Relaxed structures from a DFT study of these cases:
- C on N's site with added H near the interface of SiO2 on the polar faces of GaN
- C on N's site near the interface of SiO2 on the polar faces of GaN

They can include metastable forms and reference structures, such as a clean host or a free molecule. Learned potentials proposed many of the starting structures, and made any amorphous part.

A periodic cell (CGa79H7N74O73Si33), relaxed in HSE06:
267
Lattice="11.4786 0 0 -0.4415 11.4701 0 0.483 -0.349 25.1699" pbc="T T T"
N 2.303 8.859 0.445
N 8.458 7.218 0.508
N 4.592 11.125 0.612
N 9.381 4.194 0.7
N 6.245 4.891 0.744
N 3.22 5.743 0.717
N 0.119 6.491 0.719
N 5.409 8.025 0.69
N 10.71 9.576 0.828
N 1.889 0.47 0.854
N 10.313 1.199 0.908
N 7.195 1.934 0.896
N 1.01 3.478 0.853
N 7.719 10.366 0.85
N 4.105 2.731 0.968
Ga 4.071 9.359 1.223
Ga 8.012 5.444 1.259
Ga 1.879 7.072 1.269
Ga 10.256 7.747 1.252
Ga 7.195 8.56 1.322
Ga 1.028 10.099 1.321
Ga 6.756 0.125 1.391
Ga 3.717 0.893 1.359
Ga 8.974 2.441 1.432
Ga 2.762 4.006 1.44
Ga 11.123 4.75 1.361
Ga 4.994 6.215 1.366
Ga 0.562 1.714 1.502
Ga 5.876 3.193 1.517
Ga 9.454 10.9 1.494
N 8.056 5.505 3.246
N 10.252 7.784 3.238
N 4.086 9.326 3.223
N 6.748 0.129 3.348
N 3.675 0.898 3.337
N 11.148 4.732 3.316
N 4.978 6.269 3.303
N 1.892 7.054 3.253
N 7.182 8.549 3.271
N 1.019 10.078 3.283
N 0.581 1.686 3.421
N 8.948 2.44 3.381
N 5.864 3.195 3.427
N 2.765 3.987 3.372
N 9.416 10.852 3.417
Ga 9.375 4.243 3.946
Ga 3.212 5.78 3.948
Ga 0.113 6.529 3.907
Ga 8.504 7.276 3.918
Ga 5.41 8.057 3.919
Ga 2.344 8.822 3.931
Ga 10.739 9.546 3.946
Ga 1.909 0.384 3.966
Ga 10.286 1.176 4.021
Ga 7.188 1.91 4.005
Ga 4.083 2.688 4.001
Ga 0.997 3.483 3.998
Ga 6.305 5.004 3.953
Ga 7.633 10.324 3.968
Ga 4.54 11.086 3.96
N 1.895 0.383 5.92
N 7.172 1.922 5.942
N 0.997 3.465 5.93
N 9.372 4.236 5.885
N 6.28 5.003 5.888
N 3.224 5.77 5.896
N 0.115 6.522 5.885
N 8.5 7.296 5.868
N 5.422 8.055 5.894
N 2.346 8.829 5.894
N 10.746 9.558 5.901
N 7.633 10.332 5.923
N 4.543 11.092 5.925
N 10.288 1.163 5.968
N 4.078 2.697 5.952
Ga 8.94 2.453 6.526
Ga 5.86 3.228 6.549
Ga 11.136 4.725 6.532
Ga 8.03 5.51 6.526
Ga 1.897 7.038 6.504
Ga 10.256 7.794 6.538
Ga 9.413 10.82 6.542
Ga 6.753 0.136 6.562
Ga 3.652 0.897 6.552
Ga 0.595 1.674 6.563
Ga 2.751 3.998 6.551
Ga 4.985 6.273 6.565
Ga 7.187 8.554 6.559
Ga 4.108 9.313 6.569
Ga 1.013 10.083 6.57
N 1.923 7.038 8.434
N 6.753 0.151 8.521
N 3.651 0.907 8.505
N 0.616 1.663 8.523
N 8.929 2.383 8.457
N 5.861 3.247 8.502
N 2.732 4.01 8.492
N 11.141 4.689 8.486
C 8.104 5.534 8.512
H 9.168 5.821 8.465
N 5.007 6.269 8.534
N 10.253 7.807 8.504
N 7.166 8.618 8.53
N 4.117 9.315 8.546
N 1.021 10.095 8.548
N 9.438 10.795 8.496
Ga 10.289 1.139 9.017
Ga 0.153 6.511 9.005
Ga 7.158 1.947 9.129
Ga 4.067 2.735 9.056
Ga 2.328 8.791 9.136
Ga 4.544 11.131 9.121
Ga 1.919 0.395 9.222
Ga 0.996 3.455 9.181
Ga 9.393 4.081 9.184
Ga 3.226 5.772 9.169
Ga 5.45 8.031 9.2
Ga 10.76 9.542 9.207
Ga 7.666 10.378 9.17
Ga 6.3 4.997 9.26
Ga 8.456 7.408 9.259
N 10.243 1.18 10.896
N 4 2.761 10.941
N 0.221 6.517 10.87
N 7.13 1.957 11.08
N 9.373 4.181 11.106
N 3.236 5.769 11.094
N 2.374 8.8 11.085
N 7.744 10.376 11.121
N 4.538 11.15 11.106
N 0.911 3.429 11.206
N 8.511 7.296 11.216
N 5.486 8.056 11.225
N 10.799 9.487 11.248
N 1.938 0.406 11.283
N 6.226 4.959 11.266
Ga 4.127 9.341 11.463
Ga 11.118 4.839 11.615
Ga 6.798 0.163 11.704
Ga 3.754 1.051 11.728
Ga 0.447 1.575 11.688
Ga 8.924 2.394 11.689
Ga 5.726 3.122 11.725
Ga 10.359 7.6 11.679
Ga 9.546 10.904 11.683
Ga 2.729 4.001 11.781
Ga 8.032 5.452 11.77
Ga 1.9 6.999 11.774
Ga 7.26 8.636 11.909
Ga 1.101 10.034 11.918
Ga 4.917 6.271 11.961
O 10.637 6.041 13.063
O 10.951 0.314 13.187
O 4.878 2.057 13.204
H 2.742 3.942 13.31
H 1.682 6.936 13.288
O 6.651 -0.143 13.447
O 8.938 1.972 13.445
O 8.194 5.309 13.56
O 7.382 8.957 13.696
O 1.482 9.764 13.662
O 4.784 6.387 13.785
Si 9.611 5.575 14.249
Si 9.829 0.915 14.262
Si 7.066 10.377 14.413
Si 4.949 2.427 14.809
O 8.498 11.119 14.763
O 6.053 3.631 14.886
O 3.151 8.07 14.931
O 10.142 4.243 14.967
Si 2.379 9.488 14.954
O 3.541 10.631 14.977
Si 3.924 6.667 15.122
O 3.499 2.915 15.326
O 2.811 5.481 15.315
O 9.622 6.817 15.286
O 10.594 1.674 15.464
O 5.407 1.2 15.741
O 0.976 3.501 15.69
O 6.097 10.258 15.718
Si 10.89 3.198 15.938
Si 2.486 4.023 15.93
O 7.37 5.827 16.038
Si 4.728 11.083 15.987
Si 6.774 4.303 16.174
O 1.516 9.564 16.303
Si 8.517 6.929 16.446
O 4.782 6.764 16.536
O 7.899 3.285 16.713
O 8.184 8.504 16.672
O 10.489 9.857 16.861
O 5.624 4.431 17.31
O 10.343 3.335 17.473
O 2.624 4.115 17.512
Si 0.482 9.582 17.512
Si 9.014 9.636 17.497
O 4.235 10.806 17.499
O 8.103 10.958 17.691
Si 5.268 5.922 17.856
O 9.112 6.45 17.87
Si 8.816 3.19 18.053
O 0.523 8.159 18.304
O 0.893 10.787 18.531
O 6.6 6.415 18.688
O 8.567 1.806 18.827
Si 2.746 4.858 18.921
O 4.062 5.809 18.918
Si 4.878 -0.188 19.031
Si 8.008 0.304 18.999
O 9.375 9.191 19.017
O 8.355 4.348 19.098
Si 8.132 5.955 19.064
O 6.42 0.258 19.16
O 1.458 5.793 19.207
O 3.995 1.147 19.29
Si 0.987 7.29 19.595
O 2.901 3.643 19.952
O 4.024 10.036 20.008
Si 1.191 -0.149 20.06
O 2.264 8.035 20.241
O 1.646 1.388 20.28
Si 3.124 2.088 20.288
O 8.153 11.075 20.343
Si 9.432 10.098 20.363
O 8.598 6.612 20.453
O 10.695 11.093 20.49
O 11.227 7.128 20.647
Si 2.867 9.363 20.939
O 1.679 10.451 21.046
Si 9.765 7.358 21.293
O 9.477 8.943 21.474
O 3.952 2.188 21.669
O 5.352 0.047 22.346
O 3.242 8.923 22.462
Si 4.828 1.482 22.807
O 9.649 6.758 22.818
O 5.726 8.965 23.415
O 4.933 4.501 23.497
O 11.06 4.606 23.544
O 1.134 7.648 23.521
O 9.795 2.239 23.617
O 6.033 2.255 23.572
O 8.367 4.417 23.639
O 2.337 5.046 23.561
O 1.125 1.181 23.742
O 6.973 6.573 23.658
O 7.787 -0.243 23.818
O 4.272 6.925 23.813
O 8.315 8.644 23.835
Si 2.302 8.699 23.785
Ga 5.603 10.704 23.786
O 9.907 10.657 23.837
Ga 0.774 5.899 23.929
Si 8.526 7.059 23.94
O 1.665 10.201 23.879
O 3.699 1.04 23.954
Si 9.796 3.776 24.047
Ga 6.606 4.013 23.962
Ga 10.858 0.896 24.104
Si 3.782 5.393 24.091
Si 5.736 7.566 24.092
Si 2.319 0.278 24.266
Si 8.444 10.174 24.254
H 7.649 1.545 25.042
H 1.505 3.071 25.002
H 11.138 9.35 24.983
H 4.662 2.396 25.123

A periodic cell (CGa79H7N74O73Si33, charge +2), relaxed in HSE06:
267
Lattice="11.4786 0 0 -0.4415 11.4701 0 0.483 -0.349 25.1699" pbc="T T T"
N 2.311 8.862 0.444
N 8.465 7.218 0.509
N 4.599 11.127 0.612
N 9.389 4.196 0.708
N 3.229 5.747 0.719
N 0.129 6.495 0.714
N 5.415 8.024 0.689
N 6.252 4.894 0.75
N 10.717 9.58 0.826
N 1.897 0.474 0.856
N 10.319 1.201 0.91
N 7.199 1.939 0.901
N 1.019 3.48 0.852
N 7.726 10.369 0.858
N 4.114 2.734 0.972
Ga 8.018 5.447 1.24
Ga 1.889 7.078 1.249
Ga 10.265 7.751 1.226
Ga 4.078 9.362 1.205
Ga 3.725 0.895 1.341
Ga 11.134 4.755 1.339
Ga 7.2 8.563 1.302
Ga 1.037 10.102 1.303
Ga 6.761 0.126 1.375
Ga 8.98 2.442 1.417
Ga 2.77 4.011 1.427
Ga 5.002 6.218 1.357
Ga 0.569 1.716 1.488
Ga 5.883 3.197 1.513
Ga 9.461 10.903 1.483
N 10.267 7.792 3.229
N 4.096 9.329 3.223
N 6.753 0.135 3.349
N 3.682 0.902 3.337
N 11.161 4.737 3.311
N 8.066 5.511 3.251
N 4.988 6.27 3.31
N 1.907 7.058 3.251
N 7.188 8.554 3.268
N 1.029 10.082 3.279
N 0.587 1.689 3.421
N 8.953 2.444 3.383
N 5.87 3.201 3.437
N 2.773 3.99 3.372
N 9.423 10.856 3.419
Ga 9.391 4.245 3.916
Ga 6.316 5.006 3.946
Ga 3.221 5.782 3.937
Ga 0.129 6.535 3.879
Ga 8.519 7.29 3.88
Ga 5.417 8.061 3.906
Ga 2.354 8.827 3.917
Ga 10.752 9.553 3.928
Ga 4.547 11.089 3.948
Ga 1.916 0.386 3.951
Ga 10.293 1.18 4.006
Ga 7.193 1.911 3.998
Ga 4.087 2.688 3.99
Ga 1.007 3.483 3.981
Ga 7.638 10.329 3.951
N 8.524 7.335 5.849
N 1.895 0.389 5.917
N 1.003 3.469 5.926
N 9.391 4.249 5.877
N 6.313 5.016 5.908
N 3.236 5.769 5.901
N 0.131 6.531 5.873
N 5.427 8.054 5.895
N 2.353 8.836 5.893
N 10.755 9.571 5.894
N 7.633 10.339 5.921
N 4.546 11.097 5.925
N 10.286 1.174 5.969
N 7.172 1.933 5.951
N 4.077 2.702 5.956
Ga 8.099 5.573 6.445
Ga 3.65 0.896 6.546
Ga 8.941 2.465 6.518
Ga 5.849 3.232 6.545
Ga 11.156 4.742 6.508
Ga 1.91 7.05 6.491
Ga 10.283 7.811 6.516
Ga 7.184 8.565 6.545
Ga 9.413 10.826 6.526
Ga 6.752 0.14 6.558
Ga 0.597 1.678 6.555
Ga 2.752 4.002 6.55
Ga 4.993 6.279 6.561
Ga 4.113 9.319 6.562
Ga 1.019 10.09 6.565
H 7.522 4.528 8.096
N 1.925 7.045 8.429
N 6.76 0.134 8.522
N 3.631 0.886 8.504
N 0.603 1.662 8.52
N 8.916 2.455 8.462
N 5.821 3.231 8.518
N 2.714 4.005 8.502
N 11.162 4.707 8.466
C 8 5.429 8.505
N 4.981 6.271 8.546
N 10.248 7.783 8.482
N 7.189 8.546 8.521
N 4.127 9.308 8.545
N 1.008 10.081 8.549
N 9.431 10.797 8.483
Ga 10.278 1.145 9.013
Ga 0.158 6.517 9.003
Ga 7.151 1.937 9.145
Ga 4.034 2.695 9.073
Ga 2.335 8.796 9.145
Ga 4.542 11.124 9.127
Ga 1.902 0.379 9.237
Ga 0.994 3.431 9.21
Ga 9.469 4.152 9.191
Ga 3.185 5.765 9.188
Ga 8.498 7.28 9.192
Ga 5.455 8.028 9.218
Ga 10.745 9.531 9.212
Ga 7.674 10.336 9.162
Ga 6.117 4.96 9.398
N 10.222 1.175 10.883
N 0.22 6.514 10.866
N 3.979 2.747 10.954
N 7.113 1.95 11.085
N 9.376 4.184 11.094
N 3.224 5.759 11.107
N 2.37 8.794 11.089
N 7.737 10.354 11.102
N 4.524 11.145 11.105
N 0.888 3.418 11.22
N 8.5 7.248 11.155
N 5.475 8.042 11.229
N 10.781 9.474 11.246
N 1.917 0.399 11.282
N 6.183 4.932 11.336
Ga 4.121 9.34 11.492
Ga 11.118 4.852 11.649
Ga 6.79 0.143 11.701
Ga 0.415 1.552 11.731
Ga 8.905 2.389 11.684
Ga 10.337 7.587 11.684
Ga 9.526 10.897 11.685
Ga 3.734 1.034 11.756
Ga 5.7 3.083 11.793
Ga 2.717 3.99 11.804
Ga 8.011 5.446 11.791
Ga 1.887 7.008 11.789
Ga 7.26 8.612 11.889
Ga 1.086 10.027 11.933
Ga 4.888 6.285 12.022
O 10.608 6.069 13.054
O 10.96 0.345 13.165
O 4.862 2.032 13.218
H 2.728 3.934 13.332
H 1.671 6.91 13.301
O 8.929 1.972 13.431
O 6.204 11.28 13.429
O 8.191 5.295 13.562
O 7.41 8.929 13.668
O 1.482 9.763 13.661
O 4.777 6.409 13.82
Si 9.823 0.922 14.26
Si 9.602 5.577 14.266
Si 7.075 10.343 14.403
O 8.51 11.1 14.71
Si 4.946 2.412 14.837
O 6.045 3.622 14.88
O 10.169 4.236 14.927
O 3.1 8.05 14.942
Si 2.37 9.49 14.97
O 3.559 10.605 14.965
Si 3.9 6.666 15.162
O 3.493 2.895 15.334
O 2.81 5.456 15.312
O 9.615 6.814 15.295
O 10.582 1.675 15.458
O 5.425 1.175 15.734
O 0.979 3.482 15.691
O 6.109 10.231 15.703
Si 10.892 3.199 15.939
Si 2.484 4.006 15.951
O 7.36 5.83 16.024
Si 4.739 11.058 15.989
Si 6.763 4.308 16.176
O 1.505 9.604 16.307
Si 8.504 6.929 16.458
O 4.758 6.773 16.562
O 7.894 3.293 16.705
O 8.178 8.505 16.669
O 10.479 9.858 16.857
O 5.606 4.436 17.3
O 10.333 3.351 17.46
O 2.622 4.11 17.527
Si 0.469 9.594 17.521
Si 9.008 9.635 17.504
O 4.24 10.796 17.496
O 8.09 10.953 17.685
Si 5.255 5.919 17.877
O 9.1 6.445 17.875
Si 8.808 3.192 18.05
O 0.527 8.162 18.295
O 0.87 10.794 18.545
O 6.594 6.409 18.692
O 8.572 1.803 18.812
Si 2.733 4.855 18.939
O 4.055 5.798 18.94
Si 4.874 -0.184 19.03
Si 8 0.306 18.994
O 9.377 9.194 19.021
O 8.345 4.342 19.099
Si 8.124 5.949 19.073
O 6.413 0.273 19.152
O 1.446 5.794 19.206
O 3.98 1.146 19.288
Si 0.985 7.295 19.589
O 2.881 3.64 19.968
O 4.023 10.039 20.006
Si 1.179 -0.149 20.077
O 2.264 8.033 20.24
O 1.637 1.385 20.304
Si 3.114 2.085 20.294
O 8.142 11.077 20.339
Si 9.421 10.101 20.37
O 8.594 6.605 20.462
O 10.686 11.09 20.519
O 11.224 7.144 20.644
Si 2.865 9.364 20.93
O 1.675 10.446 21.053
Si 9.762 7.363 21.287
O 9.451 8.942 21.481
O 3.951 2.19 21.673
O 5.366 0.058 22.334
O 3.248 8.93 22.459
Si 4.834 1.488 22.802
O 9.661 6.76 22.818
O 5.732 8.968 23.419
O 4.94 4.502 23.5
O 1.136 7.652 23.525
O 9.783 2.235 23.636
O 6.037 2.255 23.584
O 11.072 4.596 23.555
O 2.341 5.041 23.57
O 8.376 4.431 23.657
O 6.977 6.568 23.658
O 7.796 -0.238 23.834
O 1.131 1.192 23.755
O 4.275 6.927 23.815
Si 2.306 8.703 23.77
Ga 5.614 10.709 23.764
Ga 6.614 4.013 23.948
Ga 0.779 5.902 23.907
Si 8.532 7.052 23.93
O 8.313 8.638 23.853
O 1.662 10.201 23.89
O 9.919 10.651 23.851
O 3.714 1.032 23.96
Si 9.802 3.775 24.046
Ga 10.863 0.895 24.088
Si 3.788 5.394 24.083
Si 5.741 7.565 24.082
Si 2.327 0.281 24.26
Si 8.451 10.172 24.253
H 7.65 1.553 25.046
H 1.516 3.073 25
H 11.145 9.36 24.981
H 4.68 2.401 25.126

A periodic cell (CGa79H7N74O73Si33), relaxed in HSE06:
267
Lattice="11.4786 0 0 -0.4415 11.4701 0 0.483 -0.349 25.1699" pbc="T T T"
N 2.31 8.866 0.442
N 8.464 7.226 0.509
N 4.599 11.133 0.615
N 9.388 4.202 0.701
N 6.253 4.898 0.745
N 3.228 5.749 0.716
N 0.127 6.498 0.716
N 5.414 8.031 0.69
N 10.717 9.587 0.824
N 1.898 0.479 0.853
N 10.319 1.207 0.909
N 7.202 1.944 0.899
N 1.018 3.485 0.851
N 7.725 10.376 0.851
N 4.115 2.738 0.969
Ga 10.265 7.757 1.244
Ga 4.078 9.367 1.223
Ga 8.019 5.452 1.258
Ga 1.888 7.079 1.266
Ga 7.2 8.57 1.319
Ga 1.036 10.107 1.317
Ga 6.763 0.135 1.394
Ga 3.725 0.901 1.361
Ga 8.981 2.449 1.434
Ga 2.77 4.012 1.438
Ga 11.132 4.757 1.357
Ga 5.002 6.221 1.367
Ga 0.569 1.721 1.5
Ga 5.884 3.203 1.523
Ga 9.461 10.909 1.495
N 8.065 5.515 3.248
N 1.904 7.062 3.249
N 10.264 7.795 3.23
N 4.095 9.335 3.222
N 3.682 0.906 3.338
N 11.158 4.739 3.311
N 4.987 6.275 3.306
N 7.187 8.56 3.268
N 1.028 10.086 3.279
N 6.755 0.142 3.352
N 0.587 1.692 3.42
N 8.955 2.451 3.384
N 5.872 3.206 3.435
N 2.772 3.993 3.37
N 9.422 10.861 3.418
Ga 9.387 4.253 3.944
Ga 3.22 5.786 3.949
Ga 0.124 6.537 3.898
Ga 8.515 7.292 3.899
Ga 5.416 8.064 3.919
Ga 2.352 8.83 3.929
Ga 10.748 9.557 3.942
Ga 1.915 0.392 3.966
Ga 10.292 1.186 4.024
Ga 7.196 1.922 4.015
Ga 4.089 2.696 4.003
Ga 1.006 3.488 3.996
Ga 6.315 5.014 3.965
Ga 7.638 10.334 3.968
Ga 4.548 11.095 3.962
N 8.52 7.335 5.85
N 1.9 0.389 5.918
N 1.005 3.468 5.926
N 9.388 4.257 5.887
N 6.311 5.023 5.905
N 3.233 5.772 5.896
N 0.129 6.529 5.872
N 5.427 8.058 5.893
N 2.354 8.835 5.891
N 10.754 9.57 5.895
N 7.636 10.343 5.923
N 4.551 11.1 5.926
N 10.29 1.175 5.97
N 7.179 1.938 5.953
N 4.084 2.704 5.954
Ga 8.95 2.471 6.543
Ga 11.155 4.735 6.53
Ga 8.089 5.576 6.492
Ga 1.907 7.044 6.501
Ga 10.28 7.804 6.527
Ga 9.418 10.829 6.54
Ga 6.76 0.148 6.568
Ga 3.655 0.901 6.553
Ga 0.599 1.679 6.566
Ga 5.859 3.24 6.558
Ga 2.756 4.002 6.556
Ga 4.991 6.277 6.573
Ga 7.186 8.566 6.556
Ga 4.115 9.319 6.569
Ga 1.02 10.088 6.57
H 7.596 4.495 8.113
N 1.912 7.047 8.429
N 6.767 0.143 8.525
N 3.64 0.892 8.505
N 0.612 1.657 8.524
N 8.941 2.439 8.475
N 5.835 3.237 8.519
N 2.731 4.003 8.498
N 11.186 4.695 8.475
C 8.02 5.414 8.536
N 4.948 6.283 8.54
N 10.245 7.778 8.482
N 7.187 8.556 8.523
N 4.122 9.317 8.544
N 1.008 10.081 8.546
N 9.435 10.795 8.489
Ga 10.274 1.153 9.013
Ga 0.15 6.509 8.999
Ga 7.17 1.954 9.138
Ga 4.05 2.713 9.063
Ga 2.329 8.792 9.135
Ga 4.549 11.131 9.118
Ga 1.906 0.38 9.221
Ga 1 3.443 9.189
Ga 9.449 4.196 9.18
Ga 3.185 5.774 9.178
Ga 8.482 7.26 9.171
Ga 5.451 8.027 9.199
Ga 10.74 9.524 9.199
Ga 7.673 10.337 9.159
Ga 6.161 5.012 9.347
N 10.237 1.165 10.892
N 3.988 2.743 10.949
N 0.216 6.505 10.866
N 7.125 1.949 11.086
N 9.381 4.177 11.117
N 3.221 5.759 11.103
N 2.371 8.792 11.083
N 7.74 10.354 11.106
N 4.534 11.142 11.101
N 0.908 3.416 11.215
N 8.499 7.246 11.154
N 5.477 8.04 11.223
N 10.786 9.467 11.239
N 1.927 0.389 11.28
N 6.189 4.942 11.322
Ga 4.125 9.334 11.461
Ga 11.12 4.831 11.632
Ga 6.8 0.146 11.692
Ga 3.741 1.03 11.726
Ga 0.438 1.56 11.691
Ga 8.926 2.39 11.677
Ga 10.337 7.578 11.655
Ga 9.538 10.89 11.673
Ga 5.713 3.094 11.75
Ga 2.723 3.988 11.79
Ga 8.021 5.427 11.77
Ga 1.886 6.994 11.777
Ga 7.267 8.604 11.871
Ga 1.089 10.017 11.915
Ga 4.892 6.271 11.992
O 10.628 6.051 13.064
O 10.946 0.3 13.181
O 4.869 2.035 13.213
H 2.747 3.935 13.32
H 1.674 6.934 13.291
O 6.644 -0.178 13.431
O 8.929 1.955 13.433
O 8.185 5.314 13.564
O 7.402 8.931 13.663
O 1.474 9.752 13.658
O 4.763 6.407 13.809
Si 9.605 5.573 14.248
Si 9.819 0.899 14.252
Si 7.068 10.343 14.391
O 8.491 11.099 14.75
Si 4.944 2.406 14.817
O 6.041 3.619 14.889
O 10.143 4.234 14.95
O 3.105 8.053 14.974
Si 2.361 9.485 14.959
O 3.541 10.61 14.969
Si 3.9 6.661 15.149
O 3.495 2.889 15.341
O 2.804 5.458 15.328
O 9.617 6.803 15.299
O 10.578 1.661 15.457
O 5.416 1.175 15.736
O 0.97 3.478 15.689
O 6.095 10.222 15.696
Si 10.881 3.185 15.928
Si 2.479 3.998 15.938
O 7.354 5.821 16.043
Si 4.734 11.057 15.975
Si 6.761 4.296 16.177
O 1.494 9.601 16.302
Si 8.504 6.919 16.451
O 4.764 6.757 16.558
O 7.89 3.281 16.712
O 8.17 8.494 16.672
O 10.468 9.859 16.861
O 5.611 4.42 17.314
O 10.334 3.328 17.463
O 2.61 4.092 17.521
Si 0.462 9.593 17.512
Si 8.994 9.631 17.497
O 4.242 10.79 17.491
O 8.074 10.947 17.69
Si 5.255 5.907 17.87
O 9.097 6.444 17.877
Si 8.81 3.182 18.049
O 0.517 8.166 18.298
O 0.867 10.795 18.536
O 6.587 6.397 18.703
O 8.563 1.797 18.822
Si 2.726 4.845 18.925
O 4.049 5.786 18.931
Si 4.864 -0.188 19.021
Si 7.989 0.301 18.997
O 9.361 9.19 19.016
O 8.352 4.337 19.1
Si 8.122 5.943 19.071
O 6.402 0.27 19.163
O 1.441 5.79 19.193
O 3.97 1.144 19.27
Si 0.98 7.29 19.584
O 2.867 3.635 19.963
O 4.006 10.041 20.003
Si 1.172 -0.156 20.07
O 2.265 8.022 20.231
O 1.639 1.374 20.306
Si 3.113 2.081 20.288
O 8.132 11.069 20.341
Si 9.414 10.096 20.363
O 8.593 6.6 20.459
O 10.674 11.094 20.498
O 11.221 7.134 20.64
Si 2.857 9.354 20.931
O 1.653 10.425 21.044
Si 9.76 7.356 21.291
O 9.46 8.939 21.472
O 3.967 2.184 21.652
O 5.355 0.048 22.35
O 3.243 8.918 22.453
Si 4.836 1.488 22.802
O 9.653 6.763 22.819
O 5.728 8.972 23.418
O 4.938 4.504 23.498
O 11.066 4.612 23.544
O 1.136 7.658 23.523
O 9.8 2.246 23.618
O 6.043 2.26 23.565
O 8.373 4.424 23.641
O 2.343 5.053 23.56
O 1.13 1.187 23.743
O 6.979 6.579 23.659
O 7.795 -0.235 23.818
O 4.279 6.929 23.812
Si 2.308 8.705 23.781
O 8.319 8.65 23.839
Ga 5.61 10.712 23.79
O 9.914 10.663 23.837
O 3.704 1.059 23.95
Ga 0.78 5.907 23.927
Si 8.531 7.066 23.941
O 1.681 10.211 23.876
Si 9.803 3.783 24.047
Ga 6.612 4.017 23.962
Ga 10.864 0.903 24.104
Si 3.789 5.398 24.09
Si 5.741 7.572 24.092
Si 2.328 0.289 24.265
Si 8.45 10.182 24.255
H 7.655 1.556 25.045
H 1.514 3.077 25
H 11.144 9.365 24.981
H 4.672 2.402 25.125
